{"compound": "Lu6WO12", "space_group": "R-3", "method": "GGA-PBEsol", "remark": "doubtful", "hole conductivity effective mass (directional harmonic mean) [m_e]": 2.045}
{"compound": "CdAlCl5", "space_group": "Immm, No. 71", "method": "GGA-PBEsol", "hole conductivity effective mass (directional harmonic mean) [m_e]": 1.827}